MoReC (space group P63mc) | r²SCAN | E_form 0.0 eV/atom
Na₄O(OH)₂ (space group C2/m, No. 12) | r2SCAN+rVV10 | E_form -1.4 eV/atom
KCu₂Te₂ (space group I4/mmm, No. 139) | r²SCAN | E_form -0.5 eV/atom
Eu₂SiO₄ (space group C222₁, No. 20) | r²SCAN | E_form -3.2 eV/atom
LiCoAlH₅ (space group Imm2, No. 44), NSP calculation | r²SCAN | E_form -0.2 eV/atom
Na₂Ag₂F₉ (space group C2/m, No. 12) | r²SCAN | E_form -1.7 eV/atom
K₃Ni₂O₄ (space group Cmcm, No. 63) | r²SCAN | E_form -1.4 eV/atom
IrSi₂ (space group Fm3̄m, No. 225) | r²SCAN | E_form -0.5 eV/atom
LiAlTe₂ (space group P4₁2₁2, No. 92) | r2SCAN+rVV10 | E_form -0.8 eV/atom
LaVSb₃ (space group Pbcm, No. 57) | r²SCAN | E_form -0.7 eV/atom
AcHfF₇ (space group P2₁/m, No. 11) | r²SCAN | E_form -4.3 eV/atom
Ca₇FeTe₈ (space group P3m1, No. 156) | r²SCAN | E_form -1.6 eV/atom